Computed values

Q: What does HSE06 on r²SCAN+rVV10 geometries give for Pca21-phase Hf0.5Zr0.5O2 doped with 12.5% La and 6.25% Ce (cation-site basis) and containing 3.12% compensating O vacancies (O-site basis) (stress-free, one quasi-random Hf13Zr13La4Ce2O62 cell) (remark: not checked against measurements; the polar phase is strongly distorted)?
A: The calculated VBM–CBM gap (counting any defect levels) is 3.42 eV.

Task: estimate the HSE06 on r²SCAN+rVV10 geometries result for (Nb, N)-codoped HfO2 in the antipolar Pbca structure (6.25% cation and 3.12% anion substitution, respectively) (stress-free, one quasi-random Hf30Nb2O62N2 cell) (remark: not checked against measurements).
Answer: calculated VBM–CBM gap (counting any defect levels) 4.33 eV